compound & symmetry & method & result \\
\hline
Sr$_2$Rh$_4$PdSn$_3$ & P-4m2, #115 & DFT-r2SCAN & mean Bader charge (Sr) 1.42 e; mean Bader charge (Rh) -0.81 e; mean Bader charge (Pd) -0.43 e; mean Bader charge (Sn) 0.28 e \\
La$_6$Ti$_3$S$_{14}$ & P3, #143 & DFT-r2SCAN & band centre from the valence band top (filled shells, S 3p) -3.54 eV \\
CsMnScCl$_6$ & P312, #149 & r²SCAN+U+rVV10 & nearest neighbours (Sc–Cl) 2.49 Å; nearest neighbours (Mn–Cl) 2.54 Å; nearest neighbours (Cs–Cl) 3.42 Å \\
Mo$_2$RhB$_2$ & Immm, #71 & DFT-r2SCAN & permittivity at 633 nm (ε1) 1.4; permittivity at 633 nm (ε2) 29 \\